DFT results

Q: What does HSE06 give for Sc2O2S (space group P-3m1)?
A: The computed band-gap energy is 3.3 eV.

Q: What does AM05 give for IrIn2 (space group P4/mmm)?
A: The volume is 20 Å^3/atom.

Task: estimate the PBEsol result for Ta3NbW4 (space group P4/mmm).
Answer: N(E) within ~0.2 eV of EF 0.687 states/eV per atom, VRH shear modulus G 80.71 GPa, VRH-averaged elastic modulus E 219.4 GPa, elastic constant C11 388.9 GPa, elastic constant C12 195.8 GPa and elastic constant C13 194.4 GPa

Q: What does LDA give for AlSiS (space group C2/m)?
A: The maximum phonon frequency at Γ (simulation cell) is 527.4 cm^-1.

Q: What does rev-vdW-DF2 give for In4GaAs3Sb2 (space group R3m) (at 6 GPa)?
A: The volume is 28 Å^3/atom.

Q: What does HSE06 give for LaTa2Ir2 (space group I4/mmm)?
A: The minimum optical phonon frequency ω_min at the Γ point (imaginary modes negative) is 101.8 cm^-1.

Task: estimate the QSGW result for SrMg2TeO6 (space group R-3).
Answer: computed band-gap energy 7.0 eV

Task: estimate the HSE06 result for MgHgSn2P4 (space group I-4).
Answer: formation enthalpy -0.2 eV per atom